Li2O (space group P42/mnm) (+3% biaxial strain in the (001) plane) was studied in PBEsol, where its minimum optical phonon frequency ω$_{min}$ at the Γ point (imaginary modes negative) equals 168.6 cm-1 and its lattice thermal conductivity κ$_{L}$ along c at 300 K equals 25.92 W/m·K.

Within HISS, As2 Cu1 Ni1 Sr2 (space group P$\bar{6}$m2) is found to have a minimum optical phonon frequency ω$_{min}$ at the Γ point (imaginary modes negative) of 77.19 cm-1.

Ca1 O1 (space group P6$_{3}$/mmc) ((0001) plane strained biaxially by -0.75%) was studied in r²SCAN+D4, where its minimum optical phonon frequency ω$_{min}$ at the Γ point (imaginary modes negative) equals 190.2 cm-1, its ⟨ε$_{∞}$⟩ equals 3.603, its isotropically averaged refractive index n(λ → ∞) equals 1.898 and its birefringence n$_{∥}$ − n$_{⊥}$ relative to the optic axis equals 0.043. In the lab, unstrained Ca1 O1 (cubic, Fm-3m) shows a refractive index of 1.83 (at 589 nm, light microscopy). In the lab, unstrained Ca1 O1 (rock salt, Fm-3m) shows an electronic permittivity of 3.4.

Within SevenNet-l3i5 (machine-learned potential), Mg4 Se5 Zn1 (space group I$\bar{4}$m2) is found to have a minimum optical phonon frequency ω$_{min}$ at the Γ point (imaginary modes negative) of 48.74 cm-1.

Pt4 Sn1 Zr1 (space group F$\bar{4}$3m) was studied in LDA, where its minimum optical phonon frequency ω$_{min}$ at the Γ point (imaginary modes negative) equals -85.54 cm-1.

Within HSE06, wurtzite InP (space group P63mc) (-1.6% uniaxial strain along [11-20]) is found to have a minimum optical phonon frequency ω$_{min}$ at the Γ point (imaginary modes negative) of 55.16 cm-1.

Al1 O4 V1 (space group Cmcm) was studied in PET-MAD-S 1.6 (machine-learned potential), where its minimum optical phonon frequency ω$_{min}$ at the Γ point (imaginary modes negative) equals 181.2 cm-1, its average lattice thermal conductivity at 300 K equals 22.49 W/m·K and its orientation-averaged phonon thermal conductivity at 300 K for isotopically pure material equals 22.52 W/m·K.

Br1 Ca1 N1 Sr1 (space group P6$_{3}$mc) was studied in PET-MAD-S 1.6 (machine-learned potential), where its minimum optical phonon frequency ω$_{min}$ at the Γ point (imaginary modes negative) equals 53.52 cm-1.

Within r2SCAN, Al1 Ga2 Sb3 (space group P31m) is found to have a minimum optical phonon frequency ω$_{min}$ at the Γ point (imaginary modes negative) of 45.18 cm-1, an average lattice thermal conductivity at 300 K of 35.02 W/m·K and a κ$_{lat}$ ⊥ c at 300 K of 34.80 W/m·K.

O2 Pt1 (space group P6$_{3}$mc) ((0001) plane strained biaxially by +2%) was studied in r²SCAN+D3(BJ), where its minimum optical phonon frequency ω$_{min}$ at the Γ point (imaginary modes negative) equals 34.91 cm-1, its average lattice thermal conductivity at 300 K equals 243.7 W/m·K, its κ$_{lat}$ ⊥ c at 300 K equals 363.1 W/m·K, its lattice thermal conductivity κ$_{L}$ along c at 300 K equals 4.708 W/m·K and its orientation-averaged phonon thermal conductivity at 300 K for isotopically pure material equals 261.3 W/m·K.

Within SevenNet-0 (machine-learned potential), Si2SnGe (space group Cc) (+2% uniaxial strain along [001], other dimensions held) is found to have a minimum optical phonon frequency ω$_{min}$ at the Γ point (imaginary modes negative) of 74.60 cm-1.

Ca2CuS3 (space group Immm) was studied in PBEsol, where its minimum optical phonon frequency ω$_{min}$ at the Γ point (imaginary modes negative) equals 79.78 cm-1.